DFT results

At the r²SCAN+rVV10 level, orthorhombic Cu2HgSiS4(110) with an orthorhombic LaAsTe(100) overlayer, coincidence cell 2 shows a work of separation of 1.15 J/m², a minimum atom–atom distance between film and substrate of 2.43 Å and an interface dipole Δ of -1.83 eV.